r2SCAN gives a sheet of GeTe a VBM depth below vacuum of 4.3 eV.
PBE gives a 2D sheet of MoS2 (moly disulfide) (ε_biax = +1.2% in plane) a VBM depth below vacuum of 5.9 eV.